First-principles data

When interstitial Cr in rhombohedral Sb2Te3 (R-3m) is calculated with DD-RSH-CAM (remark: a lower state may be missing; a further charge may be stable; this method missed its lab check), the minimum stable charge state is 0.00 e.
We ran HSE06 hybrid DFT on Pt at the Ti position in rutile TiO₂ (remark: a charge may not be stable) and found that its minimum stable charge state is -2 e.
When H at the O position in cubic Y₂O₃ is calculated with DD-RSH-CAM (remark: the carriers may be the host's own; a charge may not be stable; a further charge may be stable; this method missed its lab check), the minimum stable charge state is -1 e.
We ran HSE06 hybrid DFT on Al on C's site in 3C-SiC (F-43m) (remark: a further charge may be stable; not checked against measurements) and found that its minimum stable charge state is -1 e.
We ran HSE06 hybrid DFT on Rh at the Zr position in monoclinic ZrO₂ (P2₁/c) and found that its minimum stable charge state is -3 e.
When interstitial Mg in Zn2SnO4 (P4122) is calculated with r2SCAN with HSE06 band edges (remark: a further charge may be stable; a lower state may be missing), the minimum stable charge state is 0.00 e.
When a Cl interstitial in MgAl₂O₄ spinel (Fd3̄m) is calculated with DD-RSH-CAM (remark: a lower state may be missing; a further charge may be stable; the guest may have taken a host atom's site; this method missed its lab check), the minimum stable charge state is -1 e.
When Sn at the S position in 2H-MoS₂ is calculated with DD-RSH-CAM, the minimum stable charge state is -2 e.
We ran r2SCAN with HSE06 band edges on a F interstitial in t-HfO₂ (remark: a lower state may be missing; a further charge may be stable) and found that its minimum stable charge state is -1 e.
When a Zn interstitial in monoclinic GaAl₇N₈ (Cm) (atomically ordered alloy) is calculated with HSE06 hybrid DFT (remark: a charge may not be stable; a lower state may be missing; this method missed its lab check), the minimum stable charge state is -2 e.
We ran HSE06 hybrid DFT on a Ti interstitial in α-AlF₃ (remark: a lower state may be missing; this method missed its lab check) and found that its minimum stable charge state is -2 e.
When a Cl interstitial in rhombohedral GeTe is calculated with HSE06 hybrid DFT (remark: a lower state may be missing; the guest may have taken a host atom's site; this method missed its lab check), the minimum stable charge state is -1 e.
When Sn on Te's site in 2H-MoTe2 (P63/mmc) is calculated with r2SCAN+rVV10 with HSE06 band edges (remark: a charge may not be stable), the minimum stable charge state is -2 e.
When a Mg interstitial in AlAs is calculated with DD-RSH-CAM (remark: a further charge may be stable; a lower state may be missing; the guest may have taken a host atom's site; this method missed its lab check), the minimum stable charge state is 0.00 e.
When Ti at the Si position in beta-Si₃N₄ is calculated with HSE06 hybrid DFT (remark: the carriers may be the host's own; a charge may not be stable; a further charge may be stable; this method missed its lab check), the minimum stable charge state is -2 e.
When Ni at the B position in zincblende BAs is calculated with r2SCAN with HSE06 band edges (remark: a charge may not be stable; this method missed its lab check), the minimum stable charge state is -2 e.
We ran r2SCAN+rVV10 with HSE06 band edges on Al on As's site in monoclinic As2Se3 (P21/c) (on the 4e site with 3 Se neighbours at a mean 2.42 Å) (remark: a further charge may be stable; a charge may not be stable; a lower state may be missing) and found that its minimum stable charge state is -2 e.
We ran DD-RSH-CAM on a Zn interstitial in GaP (remark: a lower state may be missing; the guest may have taken a host atom's site; a further charge may be stable; this method missed its lab check) and found that its minimum stable charge state is 0.00 e.
We ran HSE06 hybrid DFT on Cl on F's site in CaF2 (Fm-3m) (remark: a further charge may be stable) and found that its minimum stable charge state is 0.00 e.
We ran r2SCAN with HSE06 band edges on a P interstitial in monoclinic HfZrO₄ (P2₁) (atomically ordered alloy) (remark: a lower state may be missing; the guest may have taken a host atom's site) and found that its minimum stable charge state is -3 e.
When N at the Sb position in AlSb is calculated with HSE06 hybrid DFT (remark: a charge may not be stable), the minimum stable charge state is -2 e.
We ran DD-RSH-CAM on Ag at the W position in tungstenite (WS₂) (P6₃/mmc) (remark: a lower state may be missing) and found that its minimum stable charge state is -2 e.
We ran r2SCAN+rVV10 with HSE06 band edges on interstitial Ti in zinc-blende GaSb (F-43m) (remark: a lower state may be missing; a further charge may be stable) and found that its minimum stable charge state is 0.00 e.
When a W interstitial in cubic diamond (C) is calculated with DD-RSH-CAM (remark: a lower state may be missing; this method missed its lab check), the minimum stable charge state is -1 e.
We ran r2SCAN with HSE06 band edges on a Ta interstitial in c-BN (remark: a lower state may be missing) and found that its minimum stable charge state is -1 e.
When Si at the O position in alpha-Ga₂O₃ is calculated with r2SCAN with HSE06 band edges (remark: a charge may not be stable; a further charge may be stable), the minimum stable charge state is -2 e.
We ran r2SCAN+rVV10 with HSE06 band edges on a W interstitial in cubic In₄AsP₃ (P4̄3m) (atomically ordered alloy) (remark: a lower state may be missing; a further charge may be stable) and found that its minimum stable charge state is 0.00 e.
When Re at the Al position in AlN is calculated with r2SCAN with HSE06 band edges, the minimum stable charge state is -2 e.
We ran r2SCAN with HSE06 band edges on Pt at the Ga position in CuAu-ordered GaAlAs₂ (atomically ordered alloy) and found that its minimum stable charge state is -2 e.
We ran DD-RSH-CAM on interstitial Cu in Dy2O3 (Ia-3) (remark: a lower state may be missing; the carriers may be the host's own; a charge may not be stable; a further charge may be stable; this method missed its lab check) and found that its minimum stable charge state is -1 e.
When interstitial Cl in YAG (Y3Al5O12) (Ia-3d) is calculated with DD-RSH-CAM (remark: a lower state may be missing; a further charge may be stable; the guest may have taken a host atom's site; this method missed its lab check), the minimum stable charge state is -1 e.
We ran DD-RSH-CAM on Re at the Al position in α-Al₂O₃ (R3̄c) and found that its minimum stable charge state is -2 e.